## freestanding Hf0.5Zr0.5O2 membrane with (001) faces and 8 cation layers, derived from the polar oIII polymorph (Pca2_1), polar along c, alternating Hf/Zr cation planes, lateral lattice relaxed (areas as cut), bare surfaces named after the polarization direction as cut
HSE06 on r²SCAN+rVV10 geometries results
remark: not checked against measurements; the film left that phase as it relaxed, and what it became depends on the search
surface excess energy per unit area relative to the parent crystal, averaged over both sides: 1.096 J m-2
E_rel (reference: bulk monoclinic P21/c): 293.2 meV per cation